Simulation summary

Calculations on the etch step (*O)3SiF + CH3F(g) → (*O)2SiF2 + *OCH3 (CH3F breaking the Si-O back bond) on a-SiO2 with a surface fluorine concentration of 4.1 at./nm² (1.45 nm² slab cell, reaction at the Si with starting bonds of 1.56 Å to F and 1.61, 1.62 and 1.64 Å to O, of which the 1.61 Å one is cleaved) with r2SCAN+rVV10 (remark: one patch of a glass that a learned potential made; one site of one small amorphous model; other bonds change too; the surface is metastable, as it has a lower form; charges from the smooth valence density) yield a total QTAIM charge of the gas-derived atoms with the reaction products adsorbed of -0.20 e.